compound; space group; case; functional; minimum Nb–Nb nearest-neighbor distance [angstrom]; d_min(Nb–Ir) [angstrom]; minimum Ir–Ir nearest-neighbor distance [angstrom]
Ir; Fm3̄m; niobium atoms randomly occupying iridium lattice sites, 12.0 per 100 lattice sites; DFT-PBEsol; 2.73; 2.62; 2.65